Calculated properties

Q: What does r²SCAN+rVV10 give for the band of the symmetric Mo-C stretch of CH3 bonded to three Mo (one mode per cell) at the reacting site after the step AlMe2(OiPr) → AlMe(OiPr)* + Me* on bare Mo(110) (1.1 nm² cell) (remark: the product may have lower forms)?
A: The mean length of the stretching bonds is 2.350 Å and the Cartesian force constant between the bond's two atoms (along the bond) is 3.6 eV/Å².

Task: estimate the PBEsol on rescaled r²SCAN geometries result for a free-standing (111) slab, 1.91 nm thick, of cubic TaN (Fm-3m) (15 atomic layers, both faces Ta-terminated, 300 K, current along [10-1]) (remark: not checked against measurements).
Answer: ballistic conductance per width 23.5 G₀/nm, ballistic conductance per cross-sectional area 0.961 ×10¹⁵ S/m², ratio to the bulk's ballistic conductance per area 0.577 and ratio to the bulk's conductivity (at the same constant relaxation time) 0.380

Q: What does r²SCAN+rVV10 on r²SCAN geometries give for the recoil ejection of Pd from the surface of bare Pd(100) (kick along the outward normal to the Pd atom, which has 8 Pd-Pd bonds to the surface and is outermost, 1.21 nm² cell at 0 K) (remark: the same calculation in r2SCAN missed its lab check on differences between elements' cohesive energies; r2SCAN probably overstates the slab's magnetism)?
A: The frozen-atom removal energy (to take neutral Pd far away with every atom frozen) is 5.25 eV.

Task: estimate the PBE0-D3(BJ)/SMD//B3LYP-D4 with 12 explicit outer waters result for the aqueous deprotonation reaction [Ce(C2O4)(H2O)7]⁺ → [Ce(C2O4)(OH)(H2O)4] + H⁺ + 2 H2O (ligand, in any protonation state: oxalate) (remark: the same calculation in ωB97M-V/SMD missed its lab check; the method's mean absolute error on like measurements is 2.2 log units).
Answer: pKa at 25 °C 4.7

Task: estimate the rev-vdW-DF2 result for the H-transfer step from adsorbed CCHCHCHCC to the Ir(100) surface, CCHCHCHCC* → CCCHCHCC* + H* (remark: this method missed its lab check).
Answer: activation barrier from the adsorbed reactant 0.49 eV

Q: What does HSE06 (partly with r²SCAN force constants) + T-matrix and Boltzmann transport give for a Fe dopant on an In site (FeIn) in cubic In2O3 (S6-symmetric In site, charge +1, 4 unpaired electrons, no free-carrier scattering, 1e20 defects/cm³) (remark: the same calculation in r2SCAN missed its lab check on dopants that give free carriers; the defect's scattering is probably a little low; leaves out scattering by the defect's spin or reorientation; the change in the bonds probably reaches beyond the atoms calculated)?
A: The mean phonon-defect scattering rate from the force-constant change alone (0.5 THz) is 0.019 ns⁻¹, the mean phonon-defect scattering rate from the force-constant change alone (1 THz) is 0.26 ns⁻¹, the mean phonon-defect scattering rate from the force-constant change alone (1.5 THz) is 1.3 ns⁻¹, the mean phonon-defect scattering rate from the force-constant change alone (2 THz) is 4.1 ns⁻¹, the mean phonon-defect scattering rate from the force-constant change alone (3 THz) is 45 ns⁻¹ and the mean phonon-defect scattering rate from the force-constant change alone (4 THz) is 66 ns⁻¹.

Task: estimate the hybrid DFT (HSE06) result for the F-decorated V_O near the interface between the (001) face of monoclinic HfO2 and amorphous SiO2 (0.8 Å into the monoclinic HfO2 from interface 2) (remark: one site in one model; this method missed its lab check).
Answer: transition level above valence band of monoclinic HfO2 (+1/0) 5.14 eV

Task: estimate the r²SCAN+rVV10 result for a surface Rh atom (bonded to 9 Rh, and to C and Ni of the adsorbate; 0.1 Å above the adsorbate-free surface's top heavy atom) beside the adsorbed product of the step Ni(CO)4 → Ni(CO)3* + CO* on clean Rh(111) (coverage 1.01 per nm²) (remark: the product may have lower forms).
Answer: shortest bond length Rh-Rh 2.70 Å, longest bond length Rh-Rh 2.72 Å, bond length Rh-C (to the adsorbate) 2.06 Å and bond length Rh-Ni (to the adsorbate) 2.58 Å

Q: What does RPBE on rescaled r²SCAN geometries give for Br bound to the V vacancy in hexagonal VSi2 (P6_222) (remark: not checked against measurements; the lowest interstitial has a host atom off its site, which may take a high barrier to reach; in the undisturbed crystal it would dissolve less, bind to vacancies much more strongly and perhaps move faster)?
A: The log10 of the vacancies per host atom needed to trap half of the Br (100 °C) is -51.8, the log10 of the vacancies per host atom needed to trap half of the Br (400 °C) is -28.9 and the log10 of the vacancies per host atom needed to trap half of the Br (800 °C) is -18.3.

Q: What does r²SCAN-D4//ωB97X-D3(BJ) give for the reactant complex of the gas-phase ligand exchange PtH(CH3)2Cp + BH3 → PtH2(CH3)Cp + BH2CH3 (singlet) (remark: not checked against measurements)?
A: The enthalpy at 298 K relative to the separated reactants is -54.0 kJ/mol.

Task: estimate the HSE06 ΔSCF on r²SCAN+rVV10 geometries result for a surface Zn atom (bonded to 2 F and 2 O, and to O of the adsorbate; 1.0 Å below the adsorbate-free surface's top heavy atom) beside reacted hexafluoroacetylacetone (enol) (split into C5HF6O2 (on Zn) and H (on O)) on fluorinated wurtzite-phase ZnO(10-10) carrying 11.9 F/nm² (coverage 0.75 per nm²) (remark: its lab check passed, but had no case like this; the surface is metastable, as it has a lower form; other products may be lower).
Answer: core-level Zn 2p3/2 binding-energy shift (relative to the substrate's own line) 0.39 eV

Task: estimate the r²SCAN+rVV10 result for the tetragonal P42/nmc phase of Hf0.5Zr0.5O2 with La on 6.25% of the cation sublattice, 1.56% of O sites vacant for charge compensation and a further 3.12% vacant without compensation (stress-free, one quasi-random Hf15Zr15La2O61 cell) (remark: this method missed its lab check; the tetragonal cell is distorted, and is tetragonal only on average).
Answer: energy relative to the polar Pca21 phase 13.5 meV per formula unit

Q: What does RPBE//r²SCAN+rVV10 give for the reaction H(surface) + 1/2 I2(g) → I(surface) + 1/2 H2(g) on I-substituted H/4H-SiC(0001) (one H atop each outermost Si, 1.0 H per nm² replaced) (0.98 nm² cell) (remark: r2SCAN+rVV10 missed its lab check on metals; on the hexagonally stacked one of this polytype's two terraces)?
A: The mean reaction energy (from zero up to this coverage) is -0.44 eV.

Q: What does r²SCAN on HSE06 geometries give for a Pd dopant on a Zr site (PdZr) in baddeleyite (ZrO2) (charge +1, spin 1/2, about C1 symmetry, nucleus: Zr with 7 O at 2.04 to 2.30 Å, 4.78 Å from the atom with the most spin) (remark: a lower, rearranged state exists)?
A: The net spin on the atom (in its Voronoi cell) is 0.000 electrons.

Q: What does DFT (PBEsol) give for the band of the O-H stretch of weakly hydrogen-bonded OH bonded to two Hf (the higher in wavenumber of 2 such; 2 modes per cell) at the reacting site before the step O-H* + O-HfCl3* → (O)2HfCl2* + HCl (earlier: HfCl4 binds at O-H and loses Cl as HCl) on amorphous HfO2 with 6.7 OH/nm² (1.2 nm² cell) (remark: not checked against measurements; one small patch, and a learned potential made the glass)?
A: The infrared intensity (per cell, field normal to the surface) is 49 km/mol.

Q: What does DFT (r2SCAN) give for Ti substituting for Ni at the Σ5 (210)[001] symmetric tilt grain boundary in CsCl-type NiAl (1.36 solute atoms per nm²) (remark: not checked against measurements)?
A: The segregation energy from the same sort of site in bulk NiAl (negative if bound) (most stable site) is -1.09 eV.